Simulation summary

Y2O2(O2) (#164) was studied in DFT-r2SCAN, where its volumetric mass density equals 4.92 g/cm3 and its decomposition energy (negative if stable) equals 124 meV per atom.
SrHo2PdO5 (P4/mbm) was studied in DFT-r2SCAN, where its volumetric mass density equals 8.42 g/cm3 and its decomposition energy (negative if stable) equals 56 meV per atom.
Within DFT-r2SCAN, Sc2GaTe (#63) is found to have a volumetric mass density of 5.28 g/cm3, a decomposition energy (negative if stable) of 3 meV per atom, an atomization energy per atom of 4.31 eV atom⁻¹ and a N(EF) of 0.69 per eV per atom.
TaFeSi (Pnma) was studied in r2SCAN+rVV10, where its volumetric mass density equals 10.84 g/cm3, its decomposition energy (negative if stable) equals -64 meV per atom, its atomization energy per atom equals 6.57 eV atom⁻¹ and its N(EF) equals 0.57 per eV per atom.